Mn3FeNi4 (I4/mmm, No. 139) | GGA-PBEsol | volume 11.6 Å³/atom
PtCu3Al6 (P3m1, No. 156) | r²SCAN | lattice constant a 4.157 Å | lattice constant c 10.01 Å | density 6.072 g/cm³ | mean distance to the nearest neighbour 2.463 Å | shortest distance from Al to its first shell of neighbours 2.417 Å | longest distance from Al to its first shell of neighbours 3.032 Å
Li2HgSiSe4 (C2, No. 5) | r²SCAN | volume 24.4 Å³/atom
In4SnS4 (Pa-3, No. 205), fixed In4SnSe4 cell | GGA-PBEsol | electron effective mass 0.14 m_e
In4SeS (R-3m) | AM05 | density of states within about 0.4 eV of the Fermi level 0.336 states/eV per atom
BaNiSe2O8 (R-3, No. 148) | r²SCAN | volume 13.6 Å³/atom
CoSe (Fm-3m, No. 225) | GGA-PBEsol | density of states within about 0.4 eV of the Fermi level 1.407 states/eV per atom | highest zone-centre vibration of the computed cell 191.9 cm⁻¹
La4Zn2In (R-3m) | HSE | volume 30.4 Å³/atom